o-ZrO2 (Pca2₁, polar), (011) film, -1% biaxial strain, lowest-barrier unconstrained switching path found, 32 f.u.
functional: DFT (PBEsol)
remark: not checked against measurements
switching barrier: 29.6 meV per formula unit